First-principles data

Compound	Symmetry	System	Method	Mean atomic volume [Å³/atom]
Ti$_3$HfSi$_8$	C222	under biaxial strain of +1% in the (001) plane	DFT-PBEsol	14.6